LDA run on half-Heusler TiCoSn finished: spin moment at the Ti site = 0.00 Bohr magnetons, spin moment at the Co site = 0.00 Bohr magnetons
r2SCANh run on TiRh in P4/mmm, tetragonal finished: spin moment at the Ti site = 0.81 Bohr magnetons
BEEF-vdW run on Ti5Ge3 in P63/mcm, hexagonal finished: spin moment at the Ti site = 0.00 Bohr magnetons
r2SCANh run on titanium(III) oxychloride in Pmmn, orthorhombic finished: spin moment at the Ti site = 0.67 Bohr magnetons
r2SCAN+D3 run on hexagonal pentatitanium trisilicide finished: spin moment at the Ti site = 0.00 Bohr magnetons
OFR2 run on TiAu2 in I4/mmm, tetragonal finished: spin moment at the Ti site = 0.52 Bohr magnetons
BEEF-vdW run on perovskite YTiO3 finished: spin moment at the Ti site = 0.66 Bohr magnetons; vs experimental value: ordered moment 0.77 μB (powder, for Ti, low temperature, neutron diffraction)
PBEsol run on Na2Ti2Sb2O in I4/mmm, tetragonal finished: spin moment at the Ti site = 0.18 Bohr magnetons
r2SCANh run on beta-Ti3Au in Pm-3n finished: spin moment at the Ti site = 0.50 Bohr magnetons
LDA run on B19 TiPt in Pmma, orthorhombic finished: spin moment at the Ti site = 0.00 Bohr magnetons
revPBE run on rhombohedral titanium trifluoride in R-3c, rhombohedral finished: spin moment at the Ti site = 0.73 Bohr magnetons
BEEF-vdW run on B19 TiPd in Pmma, orthorhombic finished: spin moment at the Ti site = 0.00 Bohr magnetons
r2SCAN0 run on TiMn2 in P63/mmc, hexagonal finished: spin moment at the Ti site = 1.29 Bohr magnetons, spin moment at the Mn site = 4.27 Bohr magnetons
B3LYP run on TiFe in Pm-3m finished: spin moment at the Ti site = 0.00 Bohr magnetons, spin moment at the Fe site = 0.00 Bohr magnetons
PBEsol run on titanium dibromide in P-3m1, trigonal (remark: it relaxed far from the starting structure) finished: spin moment at the Ti site = 0.66 Bohr magnetons
HSE06 run on TiNiSb in F-43m finished: spin moment at the Ti site = 0.76 Bohr magnetons
AM05 run on half-Heusler titanium cobalt antimonide finished: spin moment at the Ti site = 0.00 Bohr magnetons, spin moment at the Co site = 0.00 Bohr magnetons
rVV10 run on Magnéli phase tetratitanium heptoxide finished: spin moment at the Ti site = 0.27 Bohr magnetons
PBE0 run on titanium oxybromide in Pmmn, orthorhombic finished: spin moment at the Ti site = 0.68 Bohr magnetons
vdW-DF2 run on Na2Ti2As2O in I4/mmm, tetragonal finished: spin moment at the Ti site = 0.39 Bohr magnetons
r2SCAN+D3 run on Ti2Ga in P63/mmc, hexagonal finished: spin moment at the Ti site = 0.99 Bohr magnetons
rev-vdW-DF2 run on CdI2-type titanium dichloride finished: spin moment at the Ti site = 0.00 Bohr magnetons
vdW-DF2 run on A15 Ti3Ir in Pm-3n finished: spin moment at the Ti site = 0.00 Bohr magnetons
HSE06 run on Pd2TiIn in Fm-3m finished: spin moment at the Ti site = 0.60 Bohr magnetons